{"formula": "MnAl2Ge", "sg": "Cmcm", "case": "(001) face, 7.9 Å film", "xc": "LDA", "density of states within about 0.2 eV of the Fermi energy [states/eV per atom]": 0.442, "spin polarization near the Fermi level [%]": -47.26, "maximum site-projected spin moment [μB]": 0.523}
{"formula": "MnGa2O4", "sg": "C2/m", "case": "(110) surface, 5.7 Å film", "xc": "r2SCAN", "remark": "not the ground state", "magnetic moment [μB per atom]": 0.71}